Computed values

Task: estimate the GGA-PBEsol result for palladium platinum telluride (PdPt4Te) [Cm, no. 8] (remark: doubtful: the cell and its end members may not have kept one structure).
Answer: enthalpy of mixing ΔH_mix from the C2/m end members Pd5Te and Pt5Te -21.41 meV atom⁻¹